Computed values

| Formula | Space group | Case | Method | Remark | Result |
|---|---|---|---|---|---|
| gaseous CoCp(CO)(OH2) | - | name: aqua(carbonyl)(cyclopentadienyl)cobalt | ωB97X-D3(BJ) | a ground state's spin is unsure | zero point energy (ZPE) 3.148 eV |
| hafnium(IV) oxide (HfO₂) | No. 29 | Si_Hf-Oᵢ associate, charge -2, at a 3-fold site of O, C1 symmetry | RPBE at r2SCAN's lattice | - | mean separation of the defect's silicon atom from 4 neighbouring oxygen atoms 1.700 Å; minimum O-Si bond distance at the defect site 1.676 Å |
| lone platinum (Pt) atom on free-standing pristine monolayer 1H-WSe₂, lattice stretched 6% in both in-plane directions | - | - | RPBE on r2SCAN+rVV10 geometries | not checked against measurements; a trap on the path costs more to leave | energy barrier for passing through the monolayer from the landing site 0.99 eV |
| intermetallic Ni₂Al₃ | No. 164 | Clᵢ migration | PBEsol on rescaled r2SCAN geometries | not checked against measurements; the lowest interstitial has a host atom off its site, which may take a high barrier to reach; in the undisturbed crystal it would dissolve less, bind to vacancies much more strongly and perhaps move faster; the barrier for three-dimensional diffusion is at rougher settings; one hop wasn't confirmed by a DFT saddle, so a barrier may be higher; reaching this path from the most stable site may cost more | migration energy for three-dimensional diffusion excluding zero-point energy 3.09 eV; migration energy Em for three-dimensional diffusion including r2SCAN ZPE 3.07 eV |
| amorphous In-Ga oxide (In:Ga = 2:1) | - | In atom (bonded to 5 O and 1 H; to 5 O without the defect; 1.98 Å from the defect) at interstitial H (charge -1; as H on metal; nearest metals In at 1.8 Å, In at 2.0 Å, In at 3.0 Å, In at 3.4 Å and Ga at 3.5 Å) | HSE06 on r2SCAN geometries | such values missed their lab check, which had only other elements; a learned potential made the glass; usually not the lowest form at this charge; includes a lasting rearrangement of the glass | C_Q (e²qQ/h) of ¹¹⁵In 196 MHz |
| Ge(111) with a full layer of F, one on each top Ge atom | - | etch step (*Ge)3GeF + Cl2(g) → (*Ge)2GeClF + *GeCl (Cl2 breaking the Ge-Ge back bond), 1.25 nm² cell | RPBE//r2SCAN+rVV10 | not checked against measurements; a ligand bridges two atoms, which the equation doesn't show; other bonds change too | reaction energy relative to the separated reactants -0.40 eV |
| pristine Ta(110) | - | surface Ta atom (bonded to 10 Ta, and to F of the adsorbate; 0.1 Å above the adsorbate-free surface's top heavy atom; one of 4 alike) beside reacted XeF2 (split into Xe (with no bond to the surface) and 2 × F (on Ta)), coverage 0.81 per nm² | RPBE ΔSCF on r2SCAN+rVV10 geometries | its lab check passed, but had no case like this; other products may be lower | Ta 4f7/2 core-level binding energy relative to EF (calibrated against one experimental peak) 22.16 eV; XPS chemical shift of Ta 4f7/2 from the substrate component 0.59 eV |
| β-Si₃N₄(0001) with NH₂ and NH coverages of 6.0 and 6.0 nm⁻² | - | band of the symmetric N-H stretch of weakly hydrogen-bonded NH2 bonded to Si (one mode per cell) at the reacting site before the step N-H* + SiHCl3 → N-SiHCl2* + HCl, 1.5 nm² cell | r2SCAN+rVV10 | such values missed their lab check in r2SCAN+rVV10 | harmonic wavenumber 3499 cm-1; harmonic wavenumber after deuteration (H → D) 2529 cm-1 |
| amorphous Ga-Zn mixed oxide with a molar Ga-to-Zn ratio of 1:2 | - | O atom (bonded to 2 Ga and 1 Zn; 3.70 Å from the defect) at an O vacancy holding two H (charge +2; as one H on metal and a hydroxyl; the missing O was bonded to 1 Ga and 3 Zn; nearest metals Zn at 1.7 Å, Zn at 2.0 Å, Zn at 2.9 Å, Ga at 3.0 Å and Zn at 3.1 Å) | r²SCAN | not checked against measurements; a learned potential made the glass; includes a lasting rearrangement of the glass; without the cell's charged background, about 0.2 eV higher per unit of positive charge; with the core hole its sign may differ | initial-state ΔBE(O 1s) vs. the O mean in the defect-free film -0.18 eV; O 1s binding energy shift without final-state effects, relative to the same atom in the absence of the defect 0.15 eV |
| unsupported MgO(100) film (NaCl structure, Fm-3m, 7 cation layers) | - | 3×3 cell, bare, doped with 1 Be for Mg per 79 Å² cell, dopants in the middle layers | PBEsol on r2SCAN+rVV10 geometries | not checked against measurements | solution energy (taking up wurtzite BeO and giving off rock-salt MgO) 1.647 eV per Be; absolute change in vacuum-level offset upon doping 0.30 eV |
| bare RuAl(110) | - | ordered monolayer of the alkyne C20H38 (R-C≡CH → RCC* + ½ H2, R = octadecyl), 3.99 molecules per nm², 1 per cell | rev-vdW-DF2 | not checked against measurements; r2SCAN+rVV10's magnetism here may be an artefact | ΔE_rxn per molecule (vs uncoated surface + gas, negative if favourable) -3.70 eV; reaction energy per unit area relative to the uncoated surface and gas-phase molecules (negative = favorable) -14.8 eV/nm²; bare-substrate work function 4.97 eV |
| 3C-carborundum | - | migration of the S_Si–v_Si pair, path: the lowest for long-range travel, charge 0 | GGA-PBEsol | not checked against measurements | migration barrier 4.49 eV; migration volume (positive if pressure raises the barrier) 1.4 Å³; strain derivative of the migration barrier for biaxial strain in the (001) plane (tensile positive), minimum over orientations -132 meV/%; strain derivative of the migration barrier for biaxial strain in the (001) plane (tensile positive), maximum over orientations 192 meV/%; minimum strain derivative of the migration barrier over orientations, uniaxial stress along [110] (tensile strain positive) -81 meV/%; maximum strain derivative of the migration barrier over orientations, uniaxial stress along [110] (tensile strain positive) 154 meV/% |
| amorphous In-Ga-Zn-O (In:Ga:Zn = 5:1:6) | - | O atom (neighbours Ga at 1.85 Å (which has 4 O), Zn at 2.10 Å (4 O), Zn at 2.11 Å (4 O), In at 2.48 Å (6 O); 1.64 Å from the defect) at an O vacancy (charge +2; the missing O was bonded to 1 In, 1 Ga and 2 Zn; nearest metals Zn at 1.9 Å, Zn at 2.2 Å, Ga at 2.4 Å, In at 2.6 Å and Zn at 3.1 Å) | r2SCAN with half a core hole | such values missed their lab check; a learned potential made the glass | O K-edge XAS onset shift vs. the same atom in the defect-free structure -0.49 eV; O K-edge NEXAFS centroid shift referenced to the same atom without the defect -0.45 eV |
| CH₃OH(ads) → CH₃O(ads) + H(ads) on Ru(0001) with 2.9 nm⁻² of preadsorbed trimethylenemethane | - | 1.02 nm² cell, tmm: trimethylenemethane | r2SCAN+rVV10//rev-vdW-DF2 | the same calculation in rev-vdW-DF2 missed its lab check on clean surfaces' barriers | intrinsic activation energy of the surface step, from the adsorbed reactant 0.72 eV; activation barrier for the back reaction starting from separately adsorbed products 1.44 eV; saddle-point energy with respect to the gaseous reactant 0.42 eV |
| indium gallium zinc oxide (InGaZnO₄) | No. 10 | Ga_Zn-W_In associate, with its cations ordered, on the In site with 6 O neighbours at a mean 2.19 Å, net spin 1 μB at charge +3 and 2 μB at charge +2 | HSE | the pair isn't bound at some charges | ε(+2/+3) − Ev 2.35 eV; Ec − ε(+2/+3) 0.67 eV |
| amorphous In2O3 | - | O atom (bonded to 4 In; 3.58 Å from the defect) at interstitial H (charge +1; as a hydroxyl; nearest metals In at 2.6 Å, In at 2.7 Å, In at 2.7 Å, In at 2.9 Å and In at 2.9 Å) | LAK on r2SCAN geometries | such values missed their lab check; a learned potential made the glass | oxygen-17 quadrupolar coupling C_Q 1.25 MHz |
| Zn(C₂H₅)₂ on I-precovered Mo(110) (5.3 I/nm²) | - | 1.12 nm² cell | RPBE//rev-vdW-DF2 | the same calculation in rev-vdW-DF2 missed its lab check on clean surfaces; an adsorbed state may be short-lived; it may split as it lands | weakening of adsorption relative to the clean surface (positive if weaker) 1.40 eV |
| gaseous GeS2 | - | name: germanium disulfide | binary-encounter-Bethe (BEB) theory on G0W0 levels//ωB97X-D3(BJ) | not checked against measurements | σ_ion (total, electron impact, 12 eV) 0.811 Å²; σ_ion (total, electron impact, 15 eV) 2.84 Å²; σ_ion (total, electron impact, 20 eV) 5.70 Å²; σ_ion (total, electron impact, 30 eV) 9.08 Å²; σ_ion (total, electron impact, 50 eV) 11.1 Å²; σ_ion (total, electron impact, 70 eV) 11.0 Å² |
| ordered AlSb₀.₁₂₅As₀.₈₇₅ | No. 216 | P_Al, an ordered alloy, on the 16e site with 3 As + 1 Sb neighbours at a mean 2.49 Å, in the growth that favours it most, with chemical potentials relative to the elements of -0.95 eV for P and -0.54 eV for Al | r2SCAN with HSE06 band edges | not checked against measurements | formation energy E_f of the defect with charge +2 for a Fermi level at the top of the valence band 1.45 eV; formation energy E_f of the defect with charge +1 for a Fermi level at the top of the valence band 2.10 eV; formation energy E_f of the defect with charge 0 for a Fermi level at the top of the valence band 3.16 eV; formation energy E_f of the defect with charge -1 for a Fermi level at the top of the valence band 5.11 eV; formation energy E_f of the defect with charge -2 for a Fermi level at the top of the valence band 7.10 eV; energy of defect formation with the Fermi level at the gap centre 2.92 eV |
| amorphous In-Ga oxide (In:Ga = 3:1) | - | O atom (of a hydroxyl; neighbours In at 2.19 Å (which has 5 O), In at 2.21 Å (6 O); H at 0.972 Å; 0.97 Å from the defect) at interstitial H (charge +1; as a hydroxyl; nearest metals In at 2.4 Å, In at 2.6 Å, Ga at 2.8 Å, In at 2.8 Å and In at 3.0 Å), 1 eV broadening, energy scale calibrated to ZnO's measured peak | r2SCAN with half a core hole | such values missed their lab check; a learned potential made the glass; includes a lasting rearrangement of the glass | X-ray absorption onset E_onset at the O K edge (0.25 Mb criterion) 533.16 eV; centroid energy of the O K-edge absorption spectrum between 528 and 548 eV 539.67 eV; oxygen K-edge absorption peak energy (1st of 3 peaks) 535.6 eV; E_peak (O K-edge XAS, 2nd of 3 peaks) 538.1 eV; O K-edge absorption peak energy (3rd of 3 peaks) 539.6 eV |
| bare α-Al2O3(0001) | - | Cl atom (bonded to Nb; Cl-Nb 2.37 Å) of intact adsorbed NbCl5, coverage 0.73 per nm² | r2SCAN ΔSCF on r2SCAN+rVV10 geometries | not checked against measurements; at best metastable, as a reacted form is lower | initial-state contribution to the Cl 2p3/2 XPS shift relative to Cl bonded to Nb in the isolated NbCl₅ molecule, averaged over 5 such atoms -1.28 eV |
| aqueous-phase reaction of HF with the cyclic silicon nitride cluster SiF₂NH(SiH₂NH) that breaks the Si–N bond of SiF₂-NH | - | 3 further explicit waters, etchant at 1 mol/L, an alternative to the lowest path found, associative path | PBE0-D3(BJ)/SMD//B3LYP-D4 | this method missed its lab check; ωB97M-V's Si-N barriers are far below those from measured etch rates | maximum Gibbs energy rise from the reactants or any minimum to a later transition state at 25 °C 39.9 kJ mol⁻¹ |
| the reaction (Cp)* → cyclo[CCHCHCHCH]* + H* on Si-terminated HfSi(210) (axes b < c < a) | - | - | rev-vdW-DF2 | not checked against measurements | ΔE of reaction with adsorbates at infinite separation 0.02 eV |
| ferroelectric strontium bismuth tantalum oxide | - | Fe_Ta, in the growth that favours it most, with chemical potentials relative to the elements of -2.59 eV for Fe and -8.85 eV for Ta | r2SCAN with HSE06 band edges | not checked against measurements | formation energy E_f of the defect with charge 0 for a Fermi level at the top of the valence band 1.75 eV; formation energy E_f of the defect with charge -1 for a Fermi level at the top of the valence band 3.08 eV; formation energy E_f of the defect with charge -2 for a Fermi level at the top of the valence band 4.62 eV; formation energy E_f of the defect with charge -3 for a Fermi level at the top of the valence band 8.05 eV; energy of defect formation with the Fermi level at the gap centre 0.85 eV |